{"compound": "high-temperature clinoenstatite (MgSiO3)", "method": "r2SCAN", "isochoric specific heat at 298 K [J/(g K)]": 0.801}
{"compound": "Lu2Si2O7", "space_group": "P4_32_12, no. 96", "method": "r2SCAN", "isochoric specific heat at 298 K [J/(g K)]": 0.361}
{"compound": "TlDySe2", "space_group": "R-3m", "method": "r²SCAN+rVV10", "isochoric specific heat at 298 K [J/(g K)]": 0.186}
{"compound": "BaTeF", "space_group": "C2/m, no. 12", "method": "r²SCAN+rVV10", "isochoric specific heat at 298 K [J/(g K)]": 0.253}